{"compound": "C24H27NO6", "space_group": "P1", "method": "r2SCAN+rVV10", "formation energy [eV per atom]": -0.27}
{"compound": "Sr2(CN2)I2", "space_group": "C2/m", "method": "r2SCAN+rVV10", "field gradient Vzz (Sr) [×10²¹ V/m²]": 3.90, "field gradient's asymmetry (Sr)": 0.62, "quadrupole coupling size (Sr) [MHz]": 28.7, "highest NQR line (Sr) [MHz]": 4.63, "field gradient Vzz (C) [×10²¹ V/m²]": -4.21, "field gradient's asymmetry (C)": 0.06}
{"compound": "monoclinic BiRhCl6", "space_group": "C2", "method": "r2SCAN+rVV10", "formation energy [eV per atom]": -1.04}
{"compound": "hexagonal Ta4ZnC2P", "space_group": "P-6m2", "method": "r2SCAN", "nearest neighbours (Ta–C) [Å]": 2.16, "nearest neighbours (Ta–P) [Å]": 2.53, "nearest neighbours (Ta–Zn) [Å]": 2.83}